At the r²SCAN+rVV10 level, Hf4In5Al [C2/m] (no spin) shows a density of 10.21 g cm⁻³, a cohesive energy (E_coh) of 4.61 eV/atom and a DOS at E_F of 0.454 per eV per atom. According to r²SCAN+U+rVV10, V6O11 [P-1] has a density of 4.69 g cm⁻³ and a signed distance to the hull of all other phases (positive above) of 1 meV per atom. According to r²SCAN+rVV10, Cr3CoTe8 [No. 12] has a density of 6.79 g cm⁻³, a signed distance to the hull of all other phases (positive above) of 47 meV per atom, a cohesive energy (E_coh) of 3.31 eV/atom and a DOS at E_F of 0.48 per eV per atom. At the r²SCAN+rVV10 level, Ga3ScN4 [No. 8] shows a density of 5.34 g cm⁻³, a signed distance to the hull of all other phases (positive above) of 144 meV per atom and a cohesive energy (E_coh) of 5.02 eV/atom. According to r²SCAN+rVV10, Al2HfGe [No. 139] has a density of 7.55 g cm⁻³, a signed distance to the hull of all other phases (positive above) of 27 meV per atom, a cohesive energy (E_coh) of 4.96 eV/atom and a DOS at E_F of 0.35 per eV per atom. According to r²SCAN+rVV10, InZnSbTe [No. 160] has a density of 5.63 g cm⁻³, a signed distance to the hull of all other phases (positive above) of 44 meV per atom and a cohesive energy (E_coh) of 2.71 eV/atom. According to r²SCAN+rVV10, wolframite TaInO4 [No. 13] has a density of 8.31 g cm⁻³, a signed distance to the hull of all other phases (positive above) of -62 meV per atom and a cohesive energy (E_coh) of 6.41 eV/atom. According to r²SCAN+rVV10, UCl4F [I4/m] has a density of 4.04 g cm⁻³, a signed distance to the hull of all other phases (positive above) of 3 meV per atom and a cohesive energy (E_coh) of 4.36 eV/atom.